[HSE06 hybrid DFT] hexagonal perovskite Ba5Nb4O15, calcium replacing niobium (3-fold site), substitution level 1/4: unit-cell parameter a = 5.815 Å, cell parameter along the c axis = 12.10 Å, ⟨d⟩ from the doped site to its 3 NNs = 2.276 Å, ΔV/V (per-atom volumes) = 3.233 %
[r2SCAN+rVV10] rhombohedral LaFeAl2O6 [R3, no. 146], neutral vacancy on the aluminum sublattice (site 1 of 2), calculated in a cell of 40 atoms (remark: not the ground state): net spin magnetic moment per cell = 17 Bohr magnetons, maximum atom-resolved spin moment = 3.744 Bohr magnetons
[r2SCAN meta-GGA] tetragonal Ba2CaCu2ZnO6 (101) surface [P4/mmm, no. 123], t_film = 3.7 Å: DOS near EF (about ±0.2 eV) = 0.458 states/eV per atom
[r2SCAN meta-GGA] rhombohedral InCrO2 (11-20) surface [R-3m, no. 166], t_film = 4.5 Å: electron work function = 3.85 eV
[r2SCAN meta-GGA] tetragonal Ni5Ga2Sb [I4/mmm, no. 139] (remark: doubtful: the average over energy may be far from the value at the Fermi level itself, and can even change the other way): DOS near EF (about ±0.2 eV) = 0.522 states/eV per atom
[HSE06 hybrid DFT] orthorhombic ordered CaPd2Sn0.5Ge1.5 [C222, no. 21], aluminum replacing germanium (4-fold site), substitution level 1/9 (remark: doubtful: it includes the strain energy of another functional's geometry): substitution energy E_sub = -0.61 eV
[optPBE-vdW] Co7Cu2Ag [Amm2] (remark: doubtful: it includes the strain energy of another functional's geometry): heat of formation = 0.17 eV/atom
[HSE06 hybrid DFT] trigonal mercury polonide [P3121, no. 152]: computed direct gap Eg,dir = 0.658 eV
[r2SCAN meta-GGA] Mn5Ir [P-62m]: computed electronic band gap = 0.00 eV
[SevenNet-l3i5 (machine-learned potential)] rhombohedral Sc4RhAu2Ag [R-3m, no. 166]: V/N = 19.2 Å³ per atom
[r2SCAN meta-GGA] tetragonal Co8Ni [I4/mmm, no. 139], neutral vacancy on the cobalt sublattice (next to 11 Co and 1 Ni), supercell of 27 atoms, under nickel-rich conditions: E_f = 1.67 eV
[rev-vdW-DF2] monoclinic Ba2Cu4Zn5 (100) surface [C2/m, no. 12], t_film = 5.1 Å: DOS near EF (about ±0.2 eV) = 0.600 states/eV per atom
[r2SCAN meta-GGA] RbGaBiH [P3m1]: computed energy of the lowest unoccupied state relative to the highest occupied state = 0.082 eV
[GGA-PBEsol] CuB2C8N8, sheet: maximum atom-resolved spin moment = 0.681 Bohr magnetons
[r2SCAN meta-GGA] orthorhombic LaY3Si4 [Amm2, no. 38]: DOS near EF (about ±0.4 eV) = 0.551 states/eV per atom, modulus of rigidity (Hill average) = 59.84 GPa, Young's modulus (Voigt–Reuss–Hill average) = 144.5 GPa, enthalpy of mixing ΔH_mix from the Cmcm end members LaSi and YSi = 33.48 meV atom⁻¹, ν_VRH = 0.207, polycrystalline P-wave velocity = 5.862 km s⁻¹
[GGA-PBEsol] monoclinic Ru3Co2Ni2 [Cm, no. 8]: K0 = 273 GPa
[r2SCAN+D3(BJ)-ATM] cubic SiC2N4 [Pn-3m, no. 224], iridium replacing silicon, substitution level 1/8: substitution energy E_sub = 8.70 eV
[r2SCAN+SOC] rhombohedral SrTi4O8 [R-3m, no. 166], lanthanum replacing strontium, substitution level 1/4: substitution energy E_sub = -0.38 eV
[HSE06 hybrid DFT] tetragonal ordered InP0.25As0.5Sb0.25 [P-42m, no. 111], neutral antimony-on-arsenic antisite defect, calculated in a cell of 32 atoms: computed maximum bandgap in the neighbourhood of the Fermi energy = 0.332 eV, computed energy of the lowest unoccupied state relative to the highest occupied state = 0.332 eV
[r2SCAN meta-GGA] triclinic Sc6GeAs2Te3 [P-1, no. 2], neutral germanium-on-scandium antisite defect (next to 2 As, 1 Ge and 3 Te), calculated in a cell of 36 atoms: DOS near EF (about ±0.4 eV) = 0.353 states/eV per atom
[BEEF-vdW] monoclinic Zr6TiVN2 [Cm, no. 8]: computed electronic band gap = 0.00 eV
[v2-sregTM] hexagonal Hf5ZrN6 [P-6, no. 174]: DOS near EF (about ±0.4 eV) = 0.529 states/eV per atom
[r2SCAN meta-GGA] monoclinic NiBiF5 [C2/c, no. 15] (remark: not the ground state): maximum atom-resolved spin moment = 1.767 Bohr magnetons
[GGA-PBEsol] hexagonal Y6GaSn2 [P-62m, no. 189]: minimum optical phonon frequency ω_min at the Γ point (imaginary modes negative) = 58.84 cm-1
[GGA-PBEsol] hexagonal ZrCo6Si6 [P6/mmm, no. 191]: K0 = 221 GPa
[r2SCAN+D3(BJ)-ATM] trigonal ZrTi4NbN6 [P3m1, no. 156], neutral vacancy on the niobium sublattice, 48-atom cell, μi = μi(pure element): E_f = 1.21 eV
[r2SCAN-L] orthorhombic Zr3InC [Cmcm, no. 63], tin replacing indium, substitution level 1/6 (remark: doubtful: it includes the strain energy of another functional's geometry): substitution energy E_sub = -0.62 eV
[vdW-DF3-opt1] Ag4Cu [P4/mmm] (remark: doubtful: it includes the strain energy of another functional's geometry): heat of formation = 0.05 eV/atom
[HSE06 hybrid DFT] orthorhombic Fe5B2Si [Fmmm, no. 69], lead replacing iron (4-fold site), substitution level 1/20: DOS near EF (about ±0.4 eV) = 0.276 states/eV per atom, near-EF spin polarization = -31.93 %, net spin magnetic moment per cell = 49.31 Bohr magnetons, maximum atom-resolved spin moment = 2.941 Bohr magnetons
[rev-vdW-DF2] cubic Rh2CuAl (110) surface [Fm-3m, no. 225], t_film = 8.3 Å (remark: doubtful: it includes the strain energy of another functional's geometry): E_surf = 2.13 J/m²
[WC] tetragonal tungstic oxide [P4/ncc, no. 130]: computed maximum bandgap in the neighbourhood of the Fermi energy = 0.540 eV, computed energy of the lowest unoccupied state relative to the highest occupied state = 0.540 eV; vs expt.: WO3 (phase not stated): band gap = 2.7 eV (indirect, approximate)
[r2SCAN meta-GGA] orthorhombic GaB2P3 (100) surface [Imm2, no. 44], t_film = 10.1 Å: VBM depth below vacuum = 5.60 eV